1. MoIr2Pt [Ama2]: r²SCAN optical reflectivity R at 450 nm 63 %, optical reflectivity R at 550 nm 62 %, optical reflectivity R at 633 nm 60 %, optical reflectivity R at 650 nm 60 %
2. Ca3Pt4Ga4 [I-43m]: r²SCAN optical reflectivity R at 450 nm 35 %, optical reflectivity R at 550 nm 51 %, optical reflectivity R at 633 nm 57 %, optical reflectivity R at 650 nm 57 %
3. MgZr6N [P-1]: r²SCAN optical reflectivity R at 450 nm 52 %, optical reflectivity R at 550 nm 54 %, optical reflectivity R at 633 nm 56 %, optical reflectivity R at 650 nm 57 %
4. Ba2Pd2Zn [Immm]: r²SCAN optical reflectivity R at 450 nm 39 %, optical reflectivity R at 550 nm 46 %, optical reflectivity R at 633 nm 46 %, optical reflectivity R at 650 nm 47 %
5. Cu3SbS2 [C2/m]: r²SCAN optical reflectivity R at 450 nm 33 %, optical reflectivity R at 550 nm 37 %, optical reflectivity R at 633 nm 40 %, optical reflectivity R at 650 nm 41 %
6. Y2MgPt4Zn3 [P-4m2]: r²SCAN optical reflectivity R at 450 nm 42 %, optical reflectivity R at 550 nm 61 %, optical reflectivity R at 633 nm 62 %, optical reflectivity R at 650 nm 61 %
7. Au12Zn3Al [P4/mmm]: r²SCAN optical reflectivity R at 450 nm 52 %, optical reflectivity R at 550 nm 54 %, optical reflectivity R at 633 nm 68 %, optical reflectivity R at 650 nm 73 %
8. BaZrZnAs3 [P21/m]: r2SCAN+rVV10 optical reflectivity R at 450 nm 31 %, optical reflectivity R at 550 nm 33 %, optical reflectivity R at 633 nm 39 %, optical reflectivity R at 650 nm 40 %
9. ordered Hf0.5Zr0.5Ir [Cmcm]: r²SCAN optical reflectivity R at 450 nm 46 %, optical reflectivity R at 550 nm 50 %, optical reflectivity R at 633 nm 52 %, optical reflectivity R at 650 nm 53 %
10. La2Cu4AsP3 [P-4m2]: r²SCAN optical reflectivity R at 450 nm 52 %, optical reflectivity R at 550 nm 48 %, optical reflectivity R at 633 nm 47 %, optical reflectivity R at 650 nm 46 %
11. CuTe2 [Pnnm]: r2SCAN+rVV10 optical reflectivity R at 450 nm 42 %, optical reflectivity R at 550 nm 53 %, optical reflectivity R at 633 nm 58 %, optical reflectivity R at 650 nm 58 %
12. Am3Si4 [Immm]: r²SCAN optical reflectivity R at 450 nm 42 %, optical reflectivity R at 550 nm 44 %, optical reflectivity R at 633 nm 45 %, optical reflectivity R at 650 nm 46 %
13. AgAu2SiTe4 [I-42m]: r2SCAN+rVV10 optical reflectivity R at 450 nm 31 %, optical reflectivity R at 550 nm 28 %, optical reflectivity R at 633 nm 28 %, optical reflectivity R at 650 nm 28 %
14. Ti4Ru3Cu [Pmmm]: r²SCAN optical reflectivity R at 450 nm 57 %, optical reflectivity R at 550 nm 54 %, optical reflectivity R at 633 nm 52 %, optical reflectivity R at 650 nm 52 %
15. Y3Ir [Pnma]: r²SCAN optical reflectivity R at 450 nm 44 %, optical reflectivity R at 550 nm 47 %, optical reflectivity R at 633 nm 51 %, optical reflectivity R at 650 nm 52 %
16. CuAl [Pnma]: r²SCAN optical reflectivity R at 450 nm 67 %, optical reflectivity R at 550 nm 63 %, optical reflectivity R at 633 nm 63 %, optical reflectivity R at 650 nm 63 %
17. Ti8FeAu3 [P4/mmm]: r²SCAN optical reflectivity R at 450 nm 57 %, optical reflectivity R at 550 nm 61 %, optical reflectivity R at 633 nm 61 %, optical reflectivity R at 650 nm 60 %
18. ZnGa8Al6 [P-3]: r²SCAN optical reflectivity R at 450 nm 81 %, optical reflectivity R at 550 nm 82 %, optical reflectivity R at 633 nm 83 %, optical reflectivity R at 650 nm 83 %
19. SrNi4B4 [P4_2/n]: r²SCAN optical reflectivity R at 450 nm 46 %, optical reflectivity R at 550 nm 49 %, optical reflectivity R at 633 nm 52 %, optical reflectivity R at 650 nm 53 %
20. Ta4GaC2S [P-6m2]: r²SCAN optical reflectivity R at 450 nm 47 %, optical reflectivity R at 550 nm 48 %, optical reflectivity R at 633 nm 62 %, optical reflectivity R at 650 nm 63 %
21. YIrSn [Pnma]: r²SCAN optical reflectivity R at 450 nm 46 %, optical reflectivity R at 550 nm 43 %, optical reflectivity R at 633 nm 42 %, optical reflectivity R at 650 nm 43 %
22. SrMg3Cu [P2_1/m]: r²SCAN optical reflectivity R at 450 nm 71 %, optical reflectivity R at 550 nm 74 %, optical reflectivity R at 633 nm 76 %, optical reflectivity R at 650 nm 76 %
23. MoAgZn2 [P4/mmm]: r²SCAN optical reflectivity R at 450 nm 55 %, optical reflectivity R at 550 nm 56 %, optical reflectivity R at 633 nm 56 %, optical reflectivity R at 650 nm 56 %
24. Sc6Rh2Ag [Immm]: r²SCAN optical reflectivity R at 450 nm 47 %, optical reflectivity R at 550 nm 53 %, optical reflectivity R at 633 nm 55 %, optical reflectivity R at 650 nm 56 %
25. BaAg6As2 [P4/mmm]: r²SCAN optical reflectivity R at 450 nm 47 %, optical reflectivity R at 550 nm 46 %, optical reflectivity R at 633 nm 42 %, optical reflectivity R at 650 nm 43 %
26. Sr2Zn2Sn [C2/m]: r²SCAN optical reflectivity R at 450 nm 51 %, optical reflectivity R at 550 nm 50 %, optical reflectivity R at 633 nm 48 %, optical reflectivity R at 650 nm 48 %
27. CaRu2SiC [Cmcm]: r²SCAN optical reflectivity R at 450 nm 43 %, optical reflectivity R at 550 nm 44 %, optical reflectivity R at 633 nm 44 %, optical reflectivity R at 650 nm 46 %
28. CaAg2Zn2 [I4/mmm]: r²SCAN optical reflectivity R at 450 nm 81 %, optical reflectivity R at 550 nm 84 %, optical reflectivity R at 633 nm 86 %, optical reflectivity R at 650 nm 86 %
29. Ag4As [I4/m]: r²SCAN optical reflectivity R at 450 nm 58 %, optical reflectivity R at 550 nm 59 %, optical reflectivity R at 633 nm 60 %, optical reflectivity R at 650 nm 60 %
30. Cu15Al4Si [P4/mmm]: r²SCAN optical reflectivity R at 450 nm 51 %, optical reflectivity R at 550 nm 47 %, optical reflectivity R at 633 nm 76 %, optical reflectivity R at 650 nm 78 %
31. Eu2Zn2P3 [C2/m]: r²SCAN optical reflectivity R at 450 nm 38 %, optical reflectivity R at 550 nm 35 %, optical reflectivity R at 633 nm 33 %, optical reflectivity R at 650 nm 32 %
32. Y2Zn3Ga5 [Ibam]: r²SCAN optical reflectivity R at 450 nm 59 %, optical reflectivity R at 550 nm 61 %, optical reflectivity R at 633 nm 59 %, optical reflectivity R at 650 nm 59 %